DFT results

triclinic Y₂ZrGeSe₆ (P1̄)
functional: r2SCAN+rVV10
calculated density: 5.55 g/cc
E_hull (compound itself excluded from the hull): 41 meV per atom
cohesive energy (E_coh): 5.07 eV per atom

monoclinic Bi₂NiS₅ (P2₁)
functional: r2SCAN+rVV10
ΔEf: -0.37 eV per atom

orthorhombic Sr₆Ge (Cmmm)
functional: r²SCAN
mean atomic volume: 51.5 Å³ per atom

rhombohedral MgAg₄Bi₂ (R3̄m)
functional: r2SCAN+rVV10
ΔEf: 0.03 eV per atom